Calculated properties

crystal  space group  method  mean electron effective mass [m_e]
Mg2HgSTe2  P3m1, trigonal  RPBE  0.10
HgZnC2O6  R-3, rhombohedral  PBE  0.72